Within PBE+D3(BJ), Hf2 S1 Se2 Te1 (P3m1) (at 2 GPa) is found to have a lattice parameter a of 3.669 Å, a lattice constant c of 12.02 Å, a density ρ of 7.995 g/cm³, an avg. NN distance rNN of 2.644 Å, a shortest bond length from Hf to its first coordination sphere of 2.538 Å and a longest Hf–neighbour distance in the first coordination sphere of 2.859 Å. Within HSE03, an ultrathin sheet of S6 Sn2 Zr1 (on the lattice of TiSn2S6) is found to have a computed bandgap of 1.53 eV. Ba2Sb2O5 (P21/c) (+1% biaxial strain in the (001) plane) was studied in PBEsol+D3(BJ) (remark: doubtful), where its direction-averaged hole mass mh (harmonic mean) equals 1.255 m_0. Within GGA-PBE, Ba1 O6 Sr1 Ti2 (Cm) is found to have a shortest bond length from Sr to its first coordination sphere of 2.678 Å and a longest Sr–neighbour distance in the first coordination sphere of 2.987 Å. Within RPBE, Cu2 Mn1 Sn1 Te4 (I4̄2m) is found to have a volume per atom of 31.9 A^3/atom. Within GGA-PBE, Ge1 Nb1 Ni2 (Pmmn) is found to have an electronic density of states near the Fermi level (within about 0.2 eV) of 0.923 states/eV per atom. Within MACE-MPA-0 (machine-learned potential), As2 Mg1 Sn1 (R3m) (-1.5% uniaxial strain along [0001]) is found to have a volume per atom of 28.5 A^3/atom. Within PET-OMAD-S (machine-learned potential), Ge1 Si11 (C2) is found to have a Debye characteristic temperature from elastic data of 530.8 K.